We ran r²SCAN on Na2CdPdF6 (P21/c, no. 14) and found that its mean Bader basin volume (Na) is 8.5 Å³, its mean Bader basin volume (Cd) is 15.0 Å³, its mean Bader basin volume (Pd) is 19.0 Å³ and its mean Bader basin volume (F) is 15.4 Å³.
When Cs3NaW2O8 (P-3m1, no. 164) is calculated with r²SCAN, the mean Bader basin volume (Cs) is 34.4 Å³, the mean Bader basin volume (Na) is 9.4 Å³, the mean Bader basin volume (W) is 11.6 Å³ and the mean Bader basin volume (O) is 19.2 Å³.